Calculated properties

Ge3 Pt2 Si1 (Aem2, No. 39)
functional: r²SCAN
mass per unit volume: 10.33 g/cm³
average nearest-neighbor distance ⟨d<sub>NN</sub>⟩: 2.545 Å
lattice constant a: 5.924 Å
cell parameter along the b axis: 11.65 Å
lattice constant c: 5.929 Å
mean bond length between the Pt site and its 9 nearest neighbours: 2.635 Å

Cu5 Pt3 (Cmmm, No. 65)
functional: r2SCAN-L
ΔE<sub>f</sub>: -0.1 eV/atom